According to optB88-vdW//rev-vdW-DF2, the reaction Co(tmeda)Cl2* + H* → Co(tmeda)Cl* + HCl* on Co/Si-terminated CoSi2(110) (tmeda: tetramethylethylenediamine) (remark: this method puts whole depositions too far uphill) has an energy change of the surface reaction, each species adsorbed on its own of 0.46 eV.